| crystal | space group | system | method | remark | result |
|---|---|---|---|---|---|
| AlH(CH3) on NiAl(110) with mixed Al/Ni termination and an iPr-amd precoverage of 1.2 per nm² | - | 1.64 nm² cell, iPr-amd: N,N'-diisopropylacetamidinate | rev-vdW-DF2 | - | shortest bond from adsorbate Al to surface Ni 2.34 Å; shortest bond from adsorbate Al to surface Al 2.80 Å; shortest bond from adsorbate H to surface Ni 1.55 Å; Al-C bond length within the adsorbate 1.97 Å; C-H bond length within the adsorbate 1.10 Å; Al-H bond length within the adsorbate 1.88 Å |
| amorphous indium zinc oxide with an atomic In:Zn ratio of 1:2 | - | In atom (bonded to 6 O; 2.65 Å from the defect) at interstitial H (charge -1; as a hydroxyl; nearest metals Zn at 2.3 Å, Zn at 2.5 Å, In at 2.6 Å, In at 2.6 Å and In at 2.8 Å) | r2SCAN meta-GGA | not checked against measurements; a learned potential made the glass; it may ionize in a larger cell; metals trap two of the electrons, and in HSE06 such forms are almost never as stable as charge +1; includes a lasting rearrangement of the glass; without the cell's charged background, about 0.2 eV higher per unit of positive charge; with the core hole its sign may differ | initial-state In 1s binding-energy shift (relative to its element's mean in the defect-free film) -0.23 eV; initial-state In 1s binding-energy shift (relative to the same atom without the defect) 0.46 eV |
| hexagonal tantalum nitride | P-62m | interstitial W atom | optB86b-vdW on r2SCAN geometries | not checked against measurements; may not be converged with the cell's size | solution energy (against bulk W) 9.97 eV |
| the aqueous cleavage of the Si-N bond of Si(NHSiH3)2(NH2)-NHSiH3 (a cluster model of silicon nitride) by H3PO4 with H3O⁺ | - | 3 further explicit waters, etchant at 1 mol/L, its parts already together, an alternative to the lowest path found, associative path | LC-ωPBE-D3(BJ)/SMD//B3LYP-D4 | this method missed its lab check; rough, as a constrained structure stands in for a saddle; ωB97M-V's Si-N barriers are far below those from measured etch rates | Gibbs energy barrier at 25 °C (largest rise from the reactants or any minimum reached first) 48.9 kJ/mol |
| dissociation of SiHI* into SiH* and I* on the Si-terminated HfSi(210) surface (lattice parameters b < c < a) | - | - | optB88-vdW//rev-vdW-DF2 | not checked against measurements | reaction energy (each species adsorbed separately) -0.08 eV |
| amorphous indium gallium zinc oxide with an atomic ratio of In:Ga:Zn = 4:1:1 | - | Ga atom (bonded to 4 O; 3.73 Å from the defect) at interstitial H (charge -1; as H on metal; nearest metals In at 1.8 Å, In at 2.1 Å, Zn at 3.0 Å, In at 3.1 Å and In at 3.4 Å) | r2SCAN meta-GGA | such values missed their lab check; a learned potential made the glass; usually not the lowest form at this charge | quadrupole coupling C_Q of ⁷¹Ga -7.8 MHz; field-gradient asymmetry η 0.71 |
| W on Mo's site in a stack of amorphous Al2O3 between Mo(110) electrodes with 6.2 more O per nm² | - | in the electrode's outer plane at interface 1, at a site bonded to 6 Mo + 3 O, 8.9×10¹³ per cm² | LAK | one site in one model; another form of the defect shifts it differently; only its sign was checked against measurements | shift of the electron barrier (positive if the effective work function rises) -0.02 eV |
| amorphous indium gallium oxide with an atomic In:Ga ratio of 2:1 | - | O atom (neighbours Ga at 2.03 Å (which has 6 O), Ga at 2.03 Å (5 O), In at 2.21 Å (6 O), In at 2.21 Å (6 O)), quenched structure 2, no defects, broadening of 1 eV, energy axis shifted so the ZnO peak matches experiment | r2SCAN with half a core hole | such values missed their lab check; a learned potential made the glass | onset of the O K-edge absorption (where the cross-section reaches 0.25 Mb) 531.79 eV; centroid of the O K-edge absorption (over 528 to 548 eV) 539.05 eV; peak energy of the O K-edge absorption (1st of 3 peaks) 534.7 eV; peak energy of the O K-edge absorption (2nd of 3 peaks) 538.7 eV; peak energy of the O K-edge absorption (3rd of 3 peaks) 540.8 eV |